Crystal & Space group & System & Theory & Remark & Result \\
\hline
ordered Ba2Hf0.125Ti0.875Se4 & Cm & - & HSEsol & - & magnetic moment 0.0 μB/atom \\
Ti2Bi & I4/mmm & - & r2SCAN+rVV10 & - & modulus of elasticity in shear 35 GPa; modulus of elasticity in tension 92 GPa \\
CrPd6Te2 & I-4m2 & - & r2SCAN meta-GGA & - & formation energy -0.2 eV per atom \\
Zn2FeV3O11 & P-1 & - & r2SCAN+U & - & minimum anti-site pair energy 0.07 eV \\
Pd2CuAl & Fm-3m & neutral Al vacancy & r2SCAN meta-GGA & - & ΔM_tot per vacancy 0.00 μB \\
ordered MgSiAs0.5P1.5(210) slab & C2 & - & r2SCAN meta-GGA & - & surface energy 0.9 J/m2 \\
Li2NiSn3O8 & R-3m & neutral V_O center, O-rich & r2SCAN meta-GGA & - & E_f 4.3 eV \\
Zr4SiC2 & Cmcm & - & r2SCAN meta-GGA & - & formation energy -0.9 eV per atom \\
Cs7Fe4F15 & P21/c & - & r2SCAN+U & - & maximum local magnetic moment 3.41 μB; J_s 0.00 T; magnetic energy difference ΔE = E_other − E_FM (lowest-energy other order) -10 meV per magnetic atom \\
ordered Ba3Ge0.875Si0.125O5 & I-4m2 & - & r2SCANh & - & mass density 6.02 g/cm³; signed distance to the hull of all other phases (positive above) 2 meV/atom \\
Sr16Ni15OsO48 & Cm & - & r2SCAN+U & - & bulk modulus K 92 GPa \\
NbV2C2 & R-3m & N_i center & r2SCAN meta-GGA & - & binding energy for single-N insertion 1.07 eV; relaxation volume Ω_rel of an interstitial nitrogen atom 3.0 Å^3; total magnetic moment of the cell with one extra N atom relative to the pristine cell 0.00 μB \\
BeHgGe2P4(100) slab & I-4 & - & r2SCAN meta-GGA & - & surface energy 0.7 J/m2 \\
BaSnF6 & R-3 & (11-20) surface & r2SCAN meta-GGA & - & ionisation energy 9.7 eV \\
(XeF2)(IF5) & I4/m & (213) facet & r2SCAN+rVV10 & - & surface energy 0.2 J/m2 \\
Zr2Be17 & R-3m & - & RPBE & −3.18 eV and −3.29 eV on other faces & adsorption energy of atomic sulfur at the GGA-RPBE level -2.73 eV \\
thortveitite-type Mg2As2O7 & C2/m & - & r2SCAN+rVV10 & - & formation energy -2.1 eV per atom \\
Ca(N3)2 & Fddd & - & r2SCAN meta-GGA & - & magnetic moment 0.0 μB/atom \\
Bi4MgO9 & P2/c & - & HSE06 hybrid DFT & - & calculated E_g 2.4 eV \\
M'-YTaO4 & P2/c & - & r2SCAN+rVV10 & - & energy separation to the next conduction band at the CBM 0.53 eV; minimum energy spacing between the highest and second-highest valence bands near the band edge 0.11 eV; effective hole mass m_h* along the direction of smallest mass 1.33 m_e; effective hole mass m_h* along the direction of largest mass 4.52 m_e; depth of the highest opposite-spin valence state below the valence band maximum 0.00 eV; splitting between the top two valence bands at the VBM 0.17 eV \\
Ag2GeTe3 & Imm2 & - & r2SCAN+rVV10 & - & formation energy 0.0 eV per atom \\
SrTiV2O8 & C2/m & - & HSE06 hybrid DFT & - & calculated smallest valence-to-conduction band separation at the same k-point 3.90 eV; calculated band gap including spin-orbit coupling 3.82 eV \\
PrB2O4Cl & P-1 & - & an optimally tuned hybrid (PBE-based) & 4f levels left out & calculated smallest vertical gap minus fundamental gap at the optimally tuned hybrid level 0.01 eV; tuned SR EXX fraction 44.4 %; spread of the Wannier function used for tuning 1.45 Å² \\
Dy2SbSe & R-3m & - & r2SCAN+rVV10 & - & Wulff-averaged surface energy 0.75 J/m2; Wulff area fraction of the main facet family 96 %; flatness of the minimum-surface-energy crystal shape 1.006; elongation of the Wulff shape 1; sphericity (Wulff construction) 0.81; nanoparticle formation energy (size 5 nm) -1.550 eV per atom \\
Rb24La7ReSb16O48 & Cm & - & r2SCAN meta-GGA & the magnetic order is undecided & magnetic moment 0.0 μB/atom \\
YCuIn & P-62m & (0001) surface & r2SCAN meta-GGA & - & surface energy 1.3 J/m2 \\
AgGaSeS & Cc & - & r2SCAN+rVV10 & - & bulk modulus K 61 GPa \\
Ba3Mn2RuO9 & R-3m & - & r2SCAN meta-GGA & - & bulk modulus K 111 GPa \\
PtCd2In(0001) slab & P63/mmc & - & RPBE & - & surface energy 0.6 J/m2 \\
CoCO3(10-14) slab & R-3c & - & r2SCAN meta-GGA & - & adsorption energy of intact H2 (r²SCAN) -0.19 eV \\
Ti3Ge2 & P4/mbm & ISPIN = 1 & r2SCAN meta-GGA & - & formation energy -0.7 eV per atom \\
tetragonal Sr2MgTeO6(112) slab & - & - & r2SCAN+U+rVV10 & - & surface energy 1.6 J/m2 \\